Crystal & Symmetry & System & Theory & Remark & Result \\
\hline
HNMe2 + clean TiC(100) adsorption system & - & coverage 0.82 per nm², intact & r2SCAN+rVV10 & - & total Bader charge summed over the adsorbate atoms, net of nuclear charge 0.01 e; adsorbate-induced work function change -0.67 eV \\
single Ga atom adsorbed on Pd(100) & - & - & transition-state theory on RPBE with PBEsol's prefactor & the same calculation in r2SCAN+rVV10 missed its lab check on barriers; the slab's magnetism may be an artefact; the prefactor is assumed, and may be tenfold off & site-exchange rate per path with a top-layer atom, 25 °C 640 s⁻¹; site-exchange rate per path with a top-layer atom, 100 °C 64000 s⁻¹; site-exchange rate per path with a top-layer atom, 250 °C 1.2e+07 s⁻¹; site-exchange rate per path with a top-layer atom, 400 °C 2.2e+08 s⁻¹ \\
rhombohedral LaAlO3 & R-3c & N on O's site next to a vacancy of O, charge +3, C1 symmetry & PBEsol at r2SCAN's lattice & - & N-O bond distance at the defect site 1.600 Å \\
SiHCl3(ads) → SiCl3(ads) + H(ads) on Si-terminated CoSi2(111), iPr-amd-precovered at 1.3 nm⁻² & - & 1.49 nm² cell, iPr-amd: N,N'-diisopropylacetamidinate & rev-vdW-DF2 & - & stretched Si-H bond length in the TS geometry (bond breaking) 1.69 Å; imaginary frequency of the transition state (magnitude, rigid slab) 586 1/cm; net Bader charge of the adsorbate at the transition state -0.41 e; ZPVE correction to the forward barrier height -0.13 eV \\
clean Ag(111) & - & ordered monolayer of the sulfonic acid C10H5F17O3S (R-SO3H → RSO3* + ½ H2, R = 1H,1H,2H,2H-perfluorodecyl), 2.32 molecules per nm², 1 per cell & optB88-vdW on rev-vdW-DF2 geometries & not checked against measurements; noisy by about 0.05 eV & work function of the surface without the monolayer 4.80 eV \\
the reaction N2O* → NO* + N* on Ru(0001) precovered with 1.9 (MeCp) per nm² & - & 1.59 nm² cell & harmonic transition-state theory on r2SCAN+rVV10//rev-vdW-DF2 & the same calculation in rev-vdW-DF2 missed its lab check on clean surfaces' barriers & base-10 logarithm of the forward reaction rate constant in s⁻¹ at 200 °C 10.7; base-10 logarithm of the forward reaction rate constant in s⁻¹ at 300 °C 11.1; base-10 logarithm of the forward reaction rate constant in s⁻¹ at 400 °C 11.3; log₁₀(k_−1/s⁻¹), reverse step, per site with θ = 1 for each reacting adsorbate, T = 300 °C -8.5; base-10 logarithm of the reaction probability per incident gas molecule at 300 °C, if not blocked by the layer 0.0 \\
In-Zn-O in the amorphous phase (In:Zn at. ratio 2:1) & - & Zn atom (bonded to 5 O at 1.97 to 2.14 Å), defect-free, quenched sample 3 & LAK on r2SCAN geometries & such values missed their lab check; a learned potential made the glass & ⁶⁷Zn quadrupolar coupling constant C_Q 10.8 MHz \\
the reaction Al(N(CH3)2)* → Al* + N(CH3)2* on Al-terminated D023-ZrAl3(110) & - & - & optB88-vdW//rev-vdW-DF2 & the same calculation in rev-vdW-DF2 missed its lab check; the barrier may be too low, as DFT didn't follow the whole path & activation barrier relative to the adsorbed reactant 0.59 eV \\
surface-hydroxylated (0001) α-Al2O3 (areal density of bridging OH = 15.3 nm⁻²) & - & C atom (in CH3Ga; bonded to 3 H and Ga) of the adsorbed product of the step O-H* + O-GaMe2* → (O)2GaMe* + CH4 (earlier: GaMe3 binds at O-H and loses Me as CH4), coverage 0.73 per nm² & r2SCAN on r2SCAN+rVV10 geometries & the product may have lower forms & Bader charge on C in the ground state -0.39 e; QTAIM charge of C in the presence of the core hole, including the hole's charge -1.20 e; Bader electrons gained by the adsorbate upon core-hole creation (overestimates the charge transfer) 0.20 \\
gallium(III) nitride & - & Sn atom occupying a Ga lattice site adjacent to a Mn atom occupying a Ga lattice site (Sn_Ga–Mn_Ga), charge +1, spin 2, about C1 symmetry, nucleus: Ga with 4 N at 1.94 to 1.95 Å, 3.11 Å from the atom with the most spin & DD-PBE0 on HSE06 geometries & the isotropic part lacks core polarization & gallium-69 contact hyperfine constant 15.2 MHz; ⁶⁹Ga anisotropic hyperfine parameter b (A∥ = a + 2b) 0.99 MHz \\
pre-reaction complex of the gas-phase protolysis Pt(CH3O)F5 + CH3OH → Pt(CH3O)2F4 + HF & - & triplet & ωB97X-D3(BJ) & - & hydrogen–fluorine distance for the bond that the reaction forms 1.14 Å; H-F MBO (bond formed on reaction) 0.50 \\
two-HF pathway for Si–N cleavage of the silicon nitride model cluster SiF3-NHSiH3 in water & - & 3 further explicit waters, etchant at 1 mol/L, its parts already together, associative path & DLPNO-CCSD(T)/CBS//B3LYP-D4 plus ωB97M-V/SMD solvation & this method missed its lab check; rough, as its top isn't a saddle; ωB97M-V's Si-N barriers are far below those from measured etch rates & log10 k (Eyring, per bond, k in s⁻¹, 25 °C, 1 M preassociated etchant) 6.0 \\